Relaxed structures from a DFT study of Si on C's site at the C core of the Lomer edge dislocation in SiC (F-43m)

They can include metastable forms and reference structures, such as a clean host or a free molecule. Learned potentials proposed many of the starting structures, and made any amorphous part.

The defect in the dipole's cell (C279Si281), relaxed in r2SCAN:
560
Lattice="15.3561 -15.482 -1.5404 15.3562 15.482 1.5401 0 0 12.3218" pbc="T T T"
Si 15.328 -13.821 0
C 16.977 -12.725 0
C 13.941 -12.649 0
Si 15.748 -9.397 0
Si 18.827 -9.445 0
Si 12.738 -9.319 0
Si 9.73 -9.198 0
C 20.432 -8.358 0
C 14.277 -8.264 0
C 17.314 -8.307 0
C 8.187 -8.194 0
C 11.275 -8.202 0
Si 6.648 -5.159 0
Si 9.727 -5.159 0
Si 12.738 -5.067 0
Si 15.732 -4.989 0
Si 18.819 -4.955 0
Si 21.965 -4.889 0
Si 25.123 -4.889 0
C 8.187 -4.175 0
C 5.177 -4.056 0
C 11.198 -4.056 0
C 14.167 -3.903 0
C 17.215 -3.863 0
C 20.337 -3.801 -0.001
C 26.75 -3.801 -0.001
C 23.544 -3.706 -0.001
Si 7.038 -1.037 0
Si 9.337 -1.038 0
Si 4.177 -0.676 0
Si 12.198 -0.676 0
Si 1.126 -0.583 0
Si 15.249 -0.583 0
Si 18.351 -0.52 -0.001
Si 28.737 -0.52 -0.002
Si 21.543 -0.406 -0.021
Si 25.544 -0.406 -0.021
C 15.069 -14.906 1.54
Si 14.078 -11.562 1.54
Si 17.124 -11.632 1.54
C 18.76 -10.562 1.54
C 15.667 -10.488 1.541
C 12.679 -10.373 1.541
Si 8.187 -7.178 1.542
Si 11.279 -7.178 1.541
Si 14.289 -7.194 1.54
Si 17.325 -7.196 1.54
Si 20.434 -7.21 1.54
Si 23.544 -7.214 1.54
C 6.639 -6.174 1.54
C 9.736 -6.174 1.54
C 12.783 -6.111 1.54
C 15.789 -6.082 1.54
C 18.866 -6.081 1.54
C 21.988 -6.043 1.54
Si 8.187 -3.171 1.539
Si 5.25 -3.013 1.54
Si 11.125 -3.013 1.539
Si 14.042 -2.819 1.54
Si 17.095 -2.761 1.54
Si 20.252 -2.678 1.54
Si 26.836 -2.679 1.54
Si 23.544 -2.553 1.54
C 6.771 -2.046 1.54
C 9.604 -2.047 1.54
C 3.929 -1.756 1.54
C 12.446 -1.756 1.54
C 15.465 -1.669 1.54
C 18.558 -1.616 1.54
C 28.529 -1.616 1.54
C 21.769 -1.497 1.54
C 25.319 -1.497 1.54
Si 6.236 1.436 1.54
Si 10.139 1.435 1.54
Si 3.052 1.598 1.54
Si 13.322 1.598 1.54
Si 16.403 1.661 1.54
Si 19.406 1.759 1.54
Si 27.681 1.76 1.54
Si 22.114 1.864 1.541
Si 24.973 1.865 1.54
C 8.187 2.406 1.54
C 4.782 2.655 1.54
C 11.593 2.654 1.54
C 14.754 2.757 1.54
C 17.79 2.833 1.54
C 20.664 3.043 1.541
C 26.423 3.043 1.54
Si 23.543 3.382 1.54
Si 6.622 5.941 1.54
Si 9.753 5.941 1.54
Si 12.904 6.037 1.54
Si 15.983 6.084 1.54
Si 18.993 6.162 1.54
Si 22.001 6.284 1.54
C 8.187 7.105 1.54
C 11.299 7.124 1.54
C 14.417 7.175 1.54
C 17.454 7.218 1.54
C 20.456 7.28 1.54
Si 18.993 10.415 1.54
Si 12.913 10.527 1.54
Si 15.999 10.493 1.54
C 14.516 11.619 1.54
C 17.564 11.579 1.54
Si 15.312 -13.82 3.08
C 13.914 -12.652 3.08
C 16.967 -12.725 3.08
Si 15.749 -9.397 3.081
Si 18.828 -9.445 3.081
Si 12.742 -9.314 3.083
Si 9.758 -9.158 3.113
C 20.432 -8.358 3.081
C 14.281 -8.262 3.081
C 17.315 -8.306 3.081
C 8.187 -8.178 3.092
C 11.295 -8.175 3.097
Si 6.647 -5.155 3.08
Si 9.728 -5.155 3.08
Si 12.739 -5.065 3.08
Si 15.733 -4.989 3.08
Si 18.819 -4.955 3.081
Si 21.965 -4.889 3.081
Si 25.123 -4.889 3.081
C 8.187 -4.173 3.08
C 5.176 -4.054 3.08
C 11.199 -4.054 3.08
C 14.168 -3.902 3.08
C 17.216 -3.862 3.081
C 20.337 -3.801 3.081
C 26.75 -3.801 3.081
C 23.544 -3.706 3.081
Si 7.038 -1.037 3.08
Si 9.337 -1.038 3.08
Si 4.177 -0.675 3.08
Si 12.198 -0.675 3.08
Si 1.125 -0.582 3.08
Si 15.249 -0.582 3.08
Si 18.351 -0.52 3.082
Si 28.736 -0.52 3.082
Si 21.543 -0.407 3.102
Si 25.544 -0.406 3.101
C 5.897 0.378 3.08
C 10.478 0.378 3.08
C 2.799 0.516 3.08
C 13.576 0.516 3.08
C 16.662 0.576 3.08
C 19.754 0.668 3.083
C 27.334 0.669 3.083
C 22.728 1.001 3.129
C 24.359 1.002 3.128
Si 8.187 3.574 3.081
Si 4.907 3.76 3.08
Si 11.467 3.759 3.08
Si 14.607 3.85 3.081
Si 17.653 3.919 3.081
Si 20.611 4.1 3.084
Si 26.477 4.1 3.083
C 6.596 4.78 3.081
C 9.778 4.779 3.081
C 12.97 4.919 3.081
C 16.064 4.993 3.082
C 19.052 5.109 3.082
C 21.971 5.33 3.126
C 25.116 5.331 3.126
Si 11.297 8.272 3.081
Si 14.406 8.286 3.081
Si 17.442 8.287 3.08
Si 20.452 8.303 3.082
C 9.743 9.438 3.081
C 12.865 9.401 3.081
C 15.942 9.4 3.081
C 18.948 9.371 3.08
Si 14.636 12.721 3.08
Si 17.689 12.663 3.08
C 16.266 13.813 3.08
Si 23.544 4.446 3.339
C 15.064 -14.906 4.621
Si 14.071 -11.564 4.621
Si 17.121 -11.633 4.621
C 18.758 -10.563 4.62
C 15.662 -10.49 4.621
C 12.675 -10.373 4.621
Si 8.187 -7.162 4.627
Si 11.286 -7.162 4.63
Si 14.29 -7.192 4.622
Si 17.325 -7.196 4.621
Si 20.434 -7.21 4.621
Si 23.544 -7.215 4.621
C 6.636 -6.163 4.624
C 9.739 -6.163 4.624
C 12.789 -6.101 4.625
C 15.791 -6.081 4.621
C 18.867 -6.081 4.621
C 21.988 -6.044 4.621
Si 8.187 -3.169 4.619
Si 5.249 -3.011 4.62
Si 11.126 -3.011 4.62
Si 14.044 -2.817 4.62
Si 17.096 -2.761 4.621
Si 20.251 -2.685 4.627
Si 26.837 -2.685 4.627
Si 23.544 -2.559 4.626
C 6.771 -2.045 4.62
C 9.604 -2.045 4.62
C 3.928 -1.755 4.62
C 12.447 -1.755 4.62
C 15.467 -1.668 4.62
C 18.559 -1.617 4.622
C 28.528 -1.617 4.622
C 21.764 -1.514 4.635
C 25.323 -1.514 4.635
Si 6.233 1.435 4.621
Si 10.142 1.435 4.621
Si 3.046 1.598 4.621
Si 13.329 1.598 4.62
Si 16.42 1.662 4.62
Si 19.439 1.756 4.621
Si 27.649 1.756 4.621
Si 22.254 2.073 4.633
Si 24.834 2.074 4.632
C 8.187 2.407 4.621
C 4.778 2.654 4.621
C 11.596 2.654 4.621
C 14.764 2.757 4.62
C 17.817 2.83 4.621
C 20.707 3.044 4.621
C 26.381 3.045 4.621
Si 6.622 5.941 4.621
Si 9.753 5.941 4.621
Si 12.903 6.036 4.621
Si 15.982 6.085 4.621
Si 18.989 6.168 4.623
C 8.187 7.105 4.621
C 11.299 7.124 4.621
C 14.416 7.175 4.621
C 17.45 7.22 4.622
C 20.436 7.307 4.638
Si 18.992 10.417 4.62
Si 12.912 10.527 4.621
Si 15.998 10.493 4.621
C 14.515 11.62 4.621
C 17.563 11.58 4.62
C 23.544 3.308 4.713
Si 21.974 6.324 4.653
Si 15.31 -13.821 6.161
C 13.913 -12.652 6.161
C 16.965 -12.725 6.161
Si 15.746 -9.398 6.161
Si 18.826 -9.446 6.161
Si 12.738 -9.315 6.161
Si 9.735 -9.186 6.161
C 20.431 -8.359 6.161
C 14.277 -8.263 6.161
C 17.312 -8.308 6.161
C 8.187 -8.18 6.161
C 11.278 -8.192 6.161
Si 6.646 -5.147 6.161
Si 9.729 -5.147 6.161
Si 12.744 -5.056 6.161
Si 15.734 -4.987 6.161
Si 18.818 -4.957 6.163
Si 21.964 -4.891 6.163
Si 25.123 -4.892 6.163
C 8.187 -4.168 6.161
C 5.174 -4.049 6.161
C 11.201 -4.05 6.161
C 14.172 -3.896 6.161
C 17.217 -3.862 6.162
C 20.335 -3.806 6.165
C 26.752 -3.806 6.165
C 23.544 -3.709 6.164
Si 7.037 -1.036 6.161
Si 9.338 -1.038 6.161
Si 4.175 -0.675 6.161
Si 12.2 -0.675 6.161
Si 1.122 -0.582 6.161
Si 15.253 -0.582 6.161
Si 18.357 -0.519 6.161
Si 28.73 -0.519 6.161
Si 21.55 -0.381 6.164
Si 25.538 -0.381 6.164
C 5.895 0.378 6.161
C 10.479 0.377 6.161
C 2.796 0.516 6.161
C 13.579 0.516 6.161
C 16.667 0.576 6.161
C 19.763 0.669 6.161
C 27.324 0.669 6.161
C 22.724 1.052 6.168
C 24.363 1.051 6.167
Si 8.187 3.574 6.161
Si 4.905 3.759 6.161
Si 11.469 3.759 6.161
Si 14.61 3.849 6.161
Si 17.66 3.918 6.161
Si 20.612 4.102 6.162
Si 26.475 4.102 6.162
Si 23.544 4.301 6.205
C 6.596 4.779 6.161
C 9.779 4.779 6.161
C 12.973 4.918 6.161
C 16.069 4.992 6.161
C 19.056 5.109 6.161
C 22.01 5.284 6.17
C 25.077 5.284 6.17
Si 11.297 8.272 6.161
Si 14.406 8.286 6.161
Si 17.441 8.29 6.162
Si 20.445 8.32 6.17
C 9.743 9.438 6.161
C 12.864 9.401 6.161
C 15.94 9.401 6.162
C 18.942 9.381 6.166
Si 14.635 12.721 6.161
Si 17.687 12.665 6.16
C 16.264 13.814 6.16
C 15.064 -14.906 7.702
Si 14.071 -11.564 7.701
Si 17.121 -11.633 7.701
C 18.758 -10.563 7.701
C 15.662 -10.49 7.701
C 12.675 -10.373 7.701
Si 8.187 -7.162 7.695
Si 11.286 -7.162 7.692
Si 14.29 -7.192 7.7
Si 17.324 -7.197 7.701
Si 20.434 -7.212 7.701
Si 23.544 -7.217 7.701
C 6.636 -6.163 7.698
C 9.739 -6.163 7.698
C 12.789 -6.102 7.696
C 15.79 -6.082 7.701
C 18.865 -6.084 7.701
C 21.987 -6.047 7.701
Si 8.187 -3.169 7.703
Si 5.248 -3.011 7.703
Si 11.127 -3.011 7.702
Si 14.045 -2.817 7.702
Si 17.098 -2.76 7.701
Si 20.254 -2.678 7.701
Si 26.833 -2.678 7.701
Si 23.544 -2.551 7.701
C 6.771 -2.044 7.702
C 9.604 -2.045 7.702
C 3.927 -1.755 7.702
C 12.448 -1.755 7.702
C 15.468 -1.668 7.702
C 18.561 -1.615 7.701
C 28.526 -1.616 7.701
C 21.77 -1.496 7.701
C 25.318 -1.496 7.701
Si 6.232 1.435 7.701
Si 10.142 1.435 7.701
Si 3.045 1.598 7.701
Si 13.33 1.598 7.701
Si 16.421 1.661 7.701
Si 19.442 1.755 7.701
Si 27.646 1.756 7.701
Si 22.255 2.075 7.702
Si 24.832 2.075 7.701
C 8.187 2.407 7.701
C 4.777 2.654 7.701
C 11.597 2.654 7.701
C 14.766 2.756 7.701
C 17.819 2.829 7.701
C 20.705 3.046 7.701
C 26.383 3.046 7.701
C 23.544 3.313 7.701
Si 6.621 5.94 7.701
Si 9.753 5.94 7.701
Si 12.905 6.036 7.701
Si 15.985 6.084 7.701
Si 18.994 6.166 7.701
Si 21.996 6.296 7.701
C 8.187 7.104 7.701
C 11.3 7.123 7.701
C 14.419 7.174 7.701
C 17.454 7.219 7.701
C 20.453 7.29 7.701
Si 18.987 10.426 7.701
Si 12.913 10.525 7.703
Si 15.997 10.494 7.702
C 14.514 11.62 7.702
C 17.559 11.586 7.701
Si 15.312 -13.82 9.242
C 13.914 -12.651 9.241
C 16.967 -12.725 9.242
Si 15.749 -9.397 9.241
Si 18.827 -9.446 9.241
Si 12.742 -9.314 9.239
Si 9.758 -9.158 9.209
C 20.432 -8.359 9.241
C 14.281 -8.262 9.24
C 17.314 -8.307 9.241
C 8.187 -8.178 9.23
C 11.295 -8.175 9.224
Si 6.647 -5.155 9.242
Si 9.728 -5.155 9.242
Si 12.739 -5.065 9.242
Si 15.733 -4.989 9.241
Si 18.818 -4.958 9.239
Si 21.964 -4.892 9.24
Si 25.123 -4.892 9.24
C 8.187 -4.173 9.242
C 5.176 -4.054 9.242
C 11.199 -4.054 9.242
C 14.168 -3.902 9.242
C 17.216 -3.863 9.241
C 20.335 -3.806 9.238
C 26.752 -3.806 9.238
C 23.544 -3.709 9.238
Si 7.038 -1.036 9.242
Si 9.338 -1.037 9.242
Si 4.175 -0.675 9.242
Si 12.2 -0.675 9.242
Si 1.122 -0.581 9.242
Si 15.253 -0.582 9.242
Si 18.357 -0.519 9.241
Si 28.731 -0.519 9.241
Si 21.55 -0.381 9.238
Si 25.538 -0.381 9.238
C 5.895 0.378 9.242
C 10.479 0.378 9.242
C 2.796 0.516 9.242
C 13.579 0.516 9.242
C 16.667 0.576 9.242
C 19.763 0.669 9.241
C 27.324 0.669 9.241
C 22.724 1.052 9.235
C 24.363 1.051 9.234
Si 8.187 3.574 9.241
Si 4.905 3.759 9.241
Si 11.469 3.759 9.241
Si 14.61 3.849 9.241
Si 17.66 3.918 9.242
Si 20.612 4.102 9.241
Si 26.475 4.102 9.24
Si 23.544 4.301 9.197
C 6.596 4.779 9.241
C 9.779 4.779 9.241
C 12.973 4.918 9.241
C 16.069 4.992 9.241
C 19.056 5.109 9.241
C 22.01 5.284 9.233
C 25.077 5.284 9.232
Si 11.298 8.27 9.241
Si 14.407 8.285 9.241
Si 17.441 8.29 9.241
Si 20.445 8.32 9.232
C 9.744 9.435 9.241
C 12.866 9.398 9.241
C 15.941 9.4 9.241
C 18.942 9.38 9.237
Si 14.633 12.722 9.242
Si 17.686 12.665 9.242
C 16.263 13.814 9.242
C 23.544 3.308 10.689
Si 21.974 6.324 10.749
C 15.07 -14.906 10.782
Si 14.078 -11.562 10.781
Si 17.124 -11.632 10.782
C 18.76 -10.562 10.781
C 15.667 -10.488 10.781
C 12.679 -10.373 10.78
Si 8.187 -7.178 10.78
Si 11.279 -7.179 10.78
Si 14.289 -7.195 10.782
Si 17.325 -7.196 10.781
Si 20.434 -7.21 10.781
Si 23.544 -7.215 10.781
C 6.639 -6.174 10.781
C 9.736 -6.174 10.781
C 12.783 -6.112 10.782
C 15.789 -6.082 10.781
C 18.866 -6.081 10.781
C 21.988 -6.044 10.781
Si 8.187 -3.171 10.782
Si 5.25 -3.013 10.782
Si 11.126 -3.013 10.782
Si 14.043 -2.819 10.782
Si 17.096 -2.761 10.781
Si 20.25 -2.685 10.775
Si 26.837 -2.685 10.775
Si 23.544 -2.559 10.776
C 6.771 -2.046 10.782
C 9.604 -2.047 10.782
C 3.928 -1.756 10.782
C 12.446 -1.756 10.782
C 15.466 -1.669 10.781
C 18.559 -1.617 10.78
C 28.528 -1.617 10.78
C 21.764 -1.514 10.767
C 25.324 -1.514 10.767
Si 6.233 1.436 10.782
Si 10.142 1.435 10.782
Si 3.046 1.598 10.782
Si 13.329 1.598 10.782
Si 16.419 1.662 10.782
Si 19.439 1.756 10.782
Si 27.649 1.756 10.781
Si 22.254 2.074 10.77
Si 24.834 2.073 10.769
C 8.187 2.407 10.782
C 4.778 2.655 10.782
C 11.596 2.654 10.782
C 14.764 2.757 10.782
C 17.817 2.83 10.782
C 20.706 3.045 10.781
C 26.381 3.045 10.781
Si 6.622 5.94 10.782
Si 9.753 5.94 10.782
Si 12.904 6.036 10.782
Si 15.982 6.085 10.781
Si 18.989 6.168 10.78
C 8.187 7.104 10.782
C 11.299 7.123 10.782
C 14.417 7.175 10.781
C 17.45 7.22 10.781
C 20.436 7.307 10.765
Si 18.992 10.417 10.782
Si 12.913 10.524 10.78
Si 15.998 10.493 10.782
C 14.515 11.619 10.781
C 17.563 11.58 10.782
Si 23.544 4.446 12.064
C 5.897 0.378 12.322
C 10.478 0.377 12.322
C 2.799 0.516 12.322
C 13.575 0.516 12.322
C 16.661 0.576 12.322
C 19.754 0.668 12.319
C 27.334 0.669 12.319
C 22.728 1.002 12.274
C 24.36 1.001 12.273
Si 8.187 3.574 12.322
Si 4.907 3.76 12.322
Si 11.467 3.759 12.322
Si 14.607 3.85 12.322
Si 17.653 3.919 12.322
Si 20.611 4.1 12.319
Si 26.477 4.1 12.318
C 6.596 4.779 12.322
C 9.778 4.779 12.322
C 12.97 4.919 12.322
C 16.065 4.993 12.321
C 19.052 5.109 12.321
C 21.971 5.33 12.277
C 25.116 5.331 12.276
Si 11.297 8.272 12.322
Si 14.407 8.286 12.322
Si 17.442 8.287 12.322
Si 20.452 8.303 12.321
C 9.743 9.438 12.322
C 12.865 9.401 12.322
C 15.942 9.399 12.322
C 18.948 9.37 12.322
Si 14.635 12.721 12.321
Si 17.688 12.663 12.322
C 16.265 13.813 12.322
